Calculated properties

According to r2SCAN on HSE06 geometries, Cl on O's site next to a vacancy of O in monoclinic ZrO2 (P21/c) (charge 0, spin 1/2, on the O site with 3 Zr at a mean 2.09 Å and the O site with 3 Zr at a mean 2.09 Å, about C1 symmetry) has a sum of Cl atomic spin populations of 0.03 electrons, a sum of O atomic spin populations of 0.26 electrons and a sum of Zr atomic spin populations of 0.71 electrons.